Simulation summary

## NbFe4Rh (F-43m), Hf substituting for Nb, 1 in 4
HSE06 results
density of states N(E) averaged over approximately E$_{F}$ ± 0.4 eV: 0.507 states/eV per atom
spin polarisation near the Fermi level: -31.57 %
total spin magnetic moment of the cell: 47.22 μB
maximum spin magnetic moment on a single atom: 3.171 μB

## AgMnSnSe$_{4}$ (Imma, #74), Pb atom occupying an Ag lattice site, site fraction 1/4
PBEsol results
density of states N(E) averaged over approximately E$_{F}$ ± 0.4 eV: 0.397 states/eV per atom
spin polarisation near the Fermi level: -2.18 %
total spin magnetic moment of the cell: 10.94 μB
maximum spin magnetic moment on a single atom: 3.075 μB

## Hf2CuGe2 (C2/m)
SevenNet-0 (machine-learned potential) results
remark: without LO-TO splitting
maximum zone-center phonon frequency (no LO-TO splitting): 234 cm-1

## MgSb$_{2}$F$_{8}$ (C2/m, #12), two-dimensional (2D) nanosheet, 2L
SCAN+rVV10 results
VBM depth below vacuum: 7.07 eV